Computed values

With r2SCAN on HSE06 geometries, we obtain for Zr on La's site next to a vacancy of O in hexagonal La2O3 (P-3m1) (charge 0, spin 1/2, on the O site with 4 La at a mean 2.39 Å, about Cs symmetry, nucleus: O with 1 Zr at 2.06 Å and 3 La at 2.37 to 2.46 Å, 2.06 Å from the atom with the most spin, mean of 2 alike) (remark: this charge is never the stable one; the sign means little, as η is near 1) a ¹⁷O quadrupolar coupling constant C_Q of -0.67 MHz.
With DFT-r2SCAN, we obtain for Pd_Ga in ordered Ga0.25Al0.75P (P-43m) (ordered alloy) a minimum Pd–P interatomic distance in charge state +2 of 2.35 Å, a displacement of Pd from the lattice site in charge state +2 of 0.06 Å, a minimum Pd–P interatomic distance in charge state -2 of 2.37 Å and a displacement of Pd from the lattice site in charge state -2 of 0.02 Å.
With HSE06 on r2SCAN geometries, we obtain for substitutional Se on the N site at a pure-screw threading dislocation (b = c) in aluminum nitride (P6_3mc) (b = [0001], line direction [0001], lowest-energy core found, one defect every 10.0 Å along the line) (remark: the same calculation in r2SCAN missed its lab check in Si) a binding energy to the dislocation in charge state +1 (positive = attractive) of 4.17 eV and a binding energy to the dislocation in charge state 0 (positive = attractive) of 5.49 eV.
With DFT-r2SCAN, we obtain for Te_Sb substitutional defect at a 90° Shockley partial with Ga core in gallium antimonide (F-43m) (Burgers vector 1/6⟨112⟩, line along ⟨110⟩, glide plane (111), core structure: glide set, with the double-period reconstruction, one defect per 17.3 Å of line) (remark: this method missed its lab check in Si; includes the potential of a charged line, which depends on the cell) a defect–dislocation interaction energy, attraction counted as positive, Fermi energy 0.07 eV above the valence band edge of 0.46 eV and a defect–dislocation interaction energy, attraction counted as positive, Fermi energy 0.37 eV above the valence band edge of 0.46 eV.